Formula; Symmetry; Functional; Remark; Nb4AsP3–Ta4AsP3 mixing energy (Cm endmembers as reference) [meV per atom]
Nb3TaAsP3; Cm; AM05; doubtful: it includes the strain energy of another functional's geometry; 0.208